[DFT-r2SCAN] TiPtAuCu in I-4m2, #119, neutral Cu-on-Ti antisite, 32-atom cell, μ_i = μ_i(pure element): formation energy = 1.19 eV
[MACE-MPA-0 (machine-learned potential)] Cd7HgSe7Te in P3m1, #156: shear modulus (Hill average) = 13.17 GPa, Young's modulus (Hill average) = 35.45 GPa, elastic constant C11 = 56.91 GPa, elastic constant C12 = 32.62 GPa, elastic constant C13 = 25.09 GPa, elastic constant C33 = 66.71 GPa